{"compound": "LiLa2YTa2O8F4", "space_group": "C2/c", "system": "ion: Bi3+", "method": "r2SCAN with spin-orbit coupling, ΔSCF scaled to measurement", "energy of Bi³⁺'s A band in absorption [eV]": 4.78}
{"compound": "KScO2", "space_group": "R-3m, no. 166", "method": "r2SCAN with spin-orbit coupling, ΔSCF scaled to measurement", "energy of Bi³⁺'s A band in absorption [eV]": 3.35}